Computed values

- cubic In₂O₃, Tc_{In}, charge +3, spin 1/2, on the In site with 6 O at a mean 2.19 Å, about C2 symmetry, nucleus: In with 6 O at 2.10 to 2.39 Å, 3.92 Å from the atom with the most spin, mean of 2 alike: DD-PBE0 on HSE06 geometries (remark: the isotropic part lacks core polarization) isotropic part of the ¹¹⁵In hyperfine interaction 10.7 MHz, anisotropic ¹¹⁵In hyperfine interaction constant b (A∥ = a + 2b) 0.68 MHz
- InGaZnO₄ [P2/m, No. 10], N_{O}-V_{In} complex, Ga and Zn ordered in rows, charge +1, spin 1/2, on the In site with 6 O at a mean 2.19 Å and the O site with 1 Ga and 3 In at a mean 2.15 Å, about C1 symmetry, nucleus: In with 6 O at 2.08 to 2.44 Å, 3.32 Å from the atom with the most spin: r2SCAN on HSE06 geometries (remark: the isotropic part lacks core polarization) isotropic part of the ¹¹⁵In hyperfine interaction 123 MHz, anisotropic ¹¹⁵In hyperfine interaction constant b (A∥ = a + 2b) 6.31 MHz
- InP, Ga_{P}, charge -1, spin 1/2, about C1 symmetry, nucleus: In with 1 Ga at 2.55 Å and 3 P at 2.57 to 2.62 Å, 2.55 Å from the atom with the most spin: PBEsol on HSE06 geometries (remark: the isotropic part lacks core polarization) isotropic part of the ¹¹⁵In hyperfine interaction 190 MHz, anisotropic ¹¹⁵In hyperfine interaction constant b (A∥ = a + 2b) 20.5 MHz